Simulation summary

| Crystal | Case | Functional | Remark | C_Q(¹¹⁵In) [MHz] | Electric-field-gradient (EFG) asymmetry η |
|---|---|---|---|---|---|
| a-InGaZnO₄ at a low density of 5.24 g/cm³ | In atom (bonded to 5 O; to 6 O without the defect; 3.78 Å from the defect) at an O vacancy (charge +2; the missing O was bonded to 2 In and 1 Zn; nearest metals In at 2.0 Å, In at 2.1 Å, Zn at 2.3 Å, Ga at 3.1 Å and Zn at 3.2 Å) | DFT (r2SCAN) | such values missed their lab check, which had only other elements; a learned potential made the glass; includes a lasting rearrangement of the glass | -147 | 0.43 |